{"compound": "Hf₂La₂O₇", "space_group": "C2/m", "method": "r2SCAN", "electron effective mass [electron masses]": 0.52}
{"compound": "HfTiZn₂", "space_group": "P4/mmm", "method": "PBEsol", "density of states within about 0.4 eV of the Fermi level [states/eV per atom]": 0.867, "highest zone-centre vibration of the computed cell [cm⁻¹]": 262.4}
{"compound": "GeMn₂", "space_group": "P6₃/mmc", "method": "rev-vdW-DF2", "density of states within about 0.2 eV of the Fermi level [states/eV per atom]": 0.962, "spin polarisation near the Fermi level [%]": -19.46, "largest spin moment on one atom [μB]": 2.250}
{"compound": "Fr2BaSrF6", "space_group": "Fm-3m", "method": "HISS", "volume [Å³ per atom]": 24.0}